Computed values

We ran rev-vdW-DF2 with spin-orbit coupling on a 5-layer stack of MoS2 in AbA BcB CaC AcA BaB stacking (sites lettered from the bottom, anions in capitals) (remark: not checked against measurements) and found that its VBM at Γ relative to the vacuum level above is -5.490 eV, its wavefunction weight on layer 1 from the bottom at the valence band edge E$_v$ is 3 %, its wavefunction weight on layer 2 from the bottom at the valence band edge E$_v$ is 19 %, its wavefunction weight on layer 3 from the bottom at the valence band edge E$_v$ is 40 %, its wavefunction weight on layer 4 from the bottom at the valence band edge E$_v$ is 31 % and its wavefunction weight on layer 5 from the bottom at the valence band edge E$_v$ is 7 %.